Computed values

With DFT (PBEsol), we obtain for stannite Cu₂HgGeTe₄ (space group I-42m) a volume of 28.0 Å³ per atom.
With DFT (PBEsol), we obtain for BaAsF (space group Cmcm) a formation energy of -2.37 eV per atom.